At the LDA level, monoclinic P21/c Hf0.5Zr0.5O2 doped with 6.25% Ce on the cation sites (clamped to the polar phase's (111) plane at +2% biaxial strain, in its own lowest orientation, one quasi-random Hf15Zr15Ce2O64 cell) (remark: not checked against measurements) shows an energy relative to the polar Pca21 film of -7.6 meV per formula unit.
At the LDA level, ZrO2 (Pca2₁) (clamped to the polar phase's (111) plane at -3% biaxial strain, in its own lowest orientation) (remark: not checked against measurements) shows an energy relative to the polar Pca21 film of -0.6 meV per formula unit.
At the HSE06 on r2SCAN+rVV10 geometries level, monoclinic (P21/c) ZrO2 with Ti on 6.25% of the cation sites (clamped to the polar phase's (001) plane at -3% biaxial strain, in its own lowest orientation, one quasi-random Zr30Ti2O64 cell) (remark: not checked against measurements) shows an energy relative to the polar Pca21 film of -55.7 meV per formula unit.
According to r2SCAN, tetragonal P42/nmc Hf0.5Zr0.5O2 with La substituting 6.25% of the cation sites and charge-compensating vacancies on 1.56% of the O sites (clamped to the polar phase's (111) plane at -2% biaxial strain, in its own lowest orientation, one quasi-random Hf15Zr15La2O63 cell) (remark: the same calculation in r2SCAN+rVV10 missed its lab check; the tetragonal cell is distorted, and is tetragonal only on average) has an energy relative to the polar Pca21 film of -12.2 meV per formula unit.
At the r2SCAN level, antipolar orthorhombic (Pbca) ZrO2 with Ba on 3.12% of the cation sites and compensating vacancies on 1.56% of the O sites (clamped to the polar phase's (111) plane at 0% biaxial strain, in its own lowest orientation, one quasi-random Zr31BaO63 cell) (remark: not checked against measurements) shows an energy relative to the polar Pca21 film of -10.3 meV per formula unit.
At the HSE06 on r2SCAN+rVV10 geometries level, tetragonal P42/nmc HfO2 with Ba substituting 3.12% of the cation sites and charge-compensating vacancies on 1.56% of the O sites (clamped to the polar phase's (111) plane at -2% biaxial strain, in its own lowest orientation, one quasi-random Hf31BaO63 cell) (remark: the same calculation in r2SCAN+rVV10 missed its lab check; the tetragonal cell is distorted, and is tetragonal only on average) shows an energy relative to the polar Pca21 film of 21.2 meV per formula unit.
At the LDA level, Hf0.5Zr0.5O2 (Pca2₁) (clamped to the polar phase's (001) plane at +3% biaxial strain, in its own lowest orientation, one quasi-random Hf16Zr16O64 cell) (remark: not checked against measurements) shows an energy relative to the polar Pca21 film of -19.0 meV per formula unit.
At the PBEsol level, antipolar orthorhombic (Pbca) Hf0.5Zr0.5O2 doped with 6.25 cat.% Y, charge-compensated by oxygen vacancies on 1.56% of the O sites (clamped to the polar phase's (001) plane at -2% biaxial strain, in its own lowest orientation, one quasi-random Hf15Zr15Y2O63 cell) (remark: not checked against measurements) shows an energy relative to the polar Pca21 film of -39.3 meV per formula unit.
According to PBEsol, orthorhombic Pbcn HfO2 (clamped to the polar phase's (101) plane at +1% biaxial strain, in its own lowest orientation) (remark: not checked against measurements) has an energy relative to the polar Pca21 film of 71.4 meV per formula unit.
According to r2SCAN+rVV10, Si-substituted Pca2₁ HfO2, 6.25% of cation sites (clamped to the polar phase's (111) plane at -2% biaxial strain, in its own lowest orientation, one quasi-random Hf30Si2O64 cell) (remark: not checked against measurements) has an energy relative to the polar Pca21 film of -0.8 meV per formula unit.
At the LDA level, tetragonal P42/nmc ZrO2 with Sc substituting 6.25% of the cation sites and charge-compensating vacancies on 1.56% of the O sites (clamped to the polar phase's (111) plane at +1% biaxial strain, in its own lowest orientation, one quasi-random Zr30Sc2O63 cell) (remark: the same calculation in r2SCAN+rVV10 missed its lab check) shows an energy relative to the polar Pca21 film of -2.1 meV per formula unit.
According to HSE06 on r2SCAN+rVV10 geometries, monoclinic (P21/c) ZrO2 with Mg on 3.12% of the cation sites and compensating vacancies on 1.56% of the O sites (clamped to the polar phase's (001) plane at 0% biaxial strain, in its own lowest orientation, one quasi-random Zr31MgO63 cell) (remark: not checked against measurements) has an energy relative to the polar Pca21 film of -51.5 meV per formula unit.